Rh(100) substrate with a pseudomorphic Au coating by PBEsol (remark: the same calculation in r2SCAN+rVV10 missed its lab check on wetting) → energy per atom to add monolayer 1 from the unstrained bulk metal (negative if it wets) -0.51 eV, energy per atom to add monolayer 2 from the unstrained bulk metal 0.05 eV, energy per atom to add monolayer 3 from the unstrained bulk metal 0.08 eV, change in surface energy from the first monolayer, against the bulk metal -1.14 J/m², binding energy per atom of the first monolayer against free atoms (positive if bound) 4.24 eV, energy per atom to bury the first monolayer under the substrate's top layer 1.09 eV
monoclinic (P21/c) Hf0.5Zr0.5O2 with Y on 6.25% of the cation sites and compensating vacancies on 1.56% of the O sites, clamped to the polar phase's (001) plane at +1% biaxial strain, in its own lowest orientation, one quasi-random Hf15Zr15Y2O63 cell by LDA (remark: not checked against measurements) → shortest edge of the pseudocubic cell 5.062 Å, middle edge of the pseudocubic cell 5.211 Å, longest edge of the pseudocubic cell 5.259 Å
a-InGaZnO (In:Ga:Zn = 1:1:4), O atom (bonded to 2 In, 1 Ga and 1 Zn; 2.72 Å from the defect) at an O vacancy (charge +2; the missing O was bonded to 1 In, 1 Ga and 1 Zn; nearest metals In at 2.3 Å, Zn at 2.5 Å, Ga at 2.7 Å, In at 3.4 Å and In at 3.5 Å) by HSE06 on r²SCAN geometries (remark: such values missed their lab check; a learned potential made the glass) → quadrupole coupling C_Q of ¹⁷O 3.00 MHz
individual Na atom on a free-standing 1H-WS2 membrane with a defect cut from its upper face by removing one W and three S atoms bonded to it, where it lands from below by r²SCAN+rVV10 (remark: this method missed its lab check) → height above the sheet's mid-plane -2.82 Å